formula  space group  functional  Debye characteristic temperature from elastic data [K]
Ti4N4SO  Cm, No. 8  SevenNet-0 (machine-learned potential)  336.0
L12 AgPt3  Pm-3m  DFT-PBE  245.6
MgZn4S5  Imm2, No. 44  MACE-MPA-0 (machine-learned potential)  337.1
SnGeSi2O8  P1, No. 1  MACE-MPA-0+D3(BJ) (machine-learned potential)  335.0
Ti2N2O  Cmc21  DFT-PBEsol  415.4
VW2N3  Amm2, No. 38  DFT-PBE  611.5
Na2Li2Ta3NbO12  R3, No. 146  DFT (LDA)  515.4
Cd3ZnS2Te2  Cmm2  Stillinger-Weber (force field)  249.0
BaSrTiSnO6  F-43m, No. 216  SevenNet-l3i5 (machine-learned potential)  537.4
Bi4SeS3I4  Pm, No. 6  PET-MAD-S 1.6 (machine-learned potential)  111.6
CdAlInTe4  I-4, No. 82  PET-OMat-S+D3(BJ) (machine-learned potential)  180.9
Hg5ZnSe3Te3  Cm, No. 8  SevenNet-l3i5 (machine-learned potential)  132.3